DFT results

rock salt scandium monocarbide
functional: DFT-PBE
density: 3.69 g/cm³
energy above competing phases: 310 meV/atom
cohesive energy: 6.14 eV/atom
states at Fermi level: 0.71 per eV per atom
measured: density = 3.59 g/cm³